First-principles data

With GGA-PBEsol, we obtain for Li substituting for Sn (site 1 of 4) in Sn4GeSeTe4 [Cm] (25% Li) a lattice parameter along the a axis of 7.318 angstrom, a unit-cell parameter b of 4.231 angstrom, a unit cell dimension c of 17.76 angstrom, a mean dopant–neighbour distance over the 6 closest atoms of 2.915 angstrom and a ΔV/V (per-atom volumes) of -6.430 %.

With PBE+D3(BJ), we obtain for a neutral selenium-site vacancy (V_Se) (site 3 of 4) in Ga₃Se₂S [Cm, monoclinic] (36 atoms per supercell) an average outward breathing displacement of the defect's nearest neighbours of -0.292 angstrom and a max. displacement of host atoms of 0.365 angstrom.